## Mg5Pb [R32]
PET-OMAD-S (machine-learned potential) results
energy of formation: -0.04 eV/atom

## VSe$_{4}$ [No. 15]
DFT (LDA) results
energy of formation: -0.41 eV/atom

## NbWSe3Te [P3m1]
DFT (LDA) results
energy of formation: -0.60 eV/atom

## Ga4PAs2Sb [Pm]
PET-MAD-S 1.6 (machine-learned potential) results
energy of formation: -0.38 eV/atom